Task: estimate the rev-vdW-DF2 result for 5L-WSe₂ in the AbA/BaB/AcA/BaB/AbA stacking configuration (sites lettered from the bottom, anions in capitals) (remark: not checked against measurements).
Answer: valence band maximum relative to the vacuum above -5.065 eV and conduction band minimum relative to the vacuum above -4.023 eV

Task: estimate the optB86b-vdW result for a stack of MoSe2, WSe2 and WSe2 (bottom to top) in AbA BaB AcA stacking (sites lettered from the bottom, anions in capitals, strained to a common lattice) (remark: not checked against measurements).
Answer: valence band maximum relative to the vacuum above -5.154 eV and conduction band minimum relative to the vacuum above -4.079 eV

Task: estimate the rev-vdW-DF2 with spin-orbit coupling result for an AbbA BccB-stacked parallel InSe bilayer (under a vertical pressure of 4 GPa, sites lettered from the bottom, anions in capitals) (remark: not checked against measurements).
Answer: valence band maximum relative to the vacuum above (at 0.19 of the way from Γ to K) -5.628 eV, share of the valence band maximum on layer 1 from the bottom 52 %, share of the valence band maximum on layer 2 from the bottom 48 %, conduction band minimum relative to the vacuum above (at Γ) -4.877 eV, share of the conduction band minimum on layer 1 from the bottom 45 % and share of the conduction band minimum on layer 2 from the bottom 55 %

Q: What does LDA give for a 3-layer stack of MoS2 in AbA BcB CaC stacking (sites lettered from the bottom, anions in capitals) (remark: not checked against measurements)?
A: The valence band maximum relative to the vacuum above is -5.554 eV and the conduction band minimum relative to the vacuum above is -4.618 eV.

Task: estimate the LDA result for a bilayer of α-In2Se3 (fourfold side up) on α-In2Se3 (fourfold side down) in AbBcA CaBbC stacking (sites lettered from the bottom, anions in capitals) (remark: not checked against measurements).
Answer: valence band maximum relative to the vacuum above -5.150 eV and conduction band minimum relative to the vacuum above -4.641 eV

Task: estimate the LDA result for a bilayer of α-In2Se3-type Ga2Se3 (fourfold side up) on α-In2Se3-type Ga2Se3 (fourfold side down) in AbBcA BcAaB stacking (sites lettered from the bottom, anions in capitals) (remark: not checked against measurements).
Answer: valence band maximum relative to the vacuum above -4.920 eV and conduction band minimum relative to the vacuum above -4.118 eV

Q: What does optB86b-vdW give for a 5-layer stack of BN in Ab Ca Ab Bc Ca stacking (sites lettered from the bottom, anions in capitals) (remark: not checked against measurements)?
A: The valence band maximum relative to the vacuum above is -5.624 eV and the conduction band minimum relative to the vacuum above is -1.547 eV.

Task: estimate the rev-vdW-DF2 result for an R-type H-MoTe₂ homobilayer with AbA BcB registry (under a vertical pressure of 1 GPa, sites lettered from the bottom, anions in capitals) (remark: not checked against measurements).
Answer: valence band maximum relative to the vacuum above -4.978 eV and conduction band minimum relative to the vacuum above -4.088 eV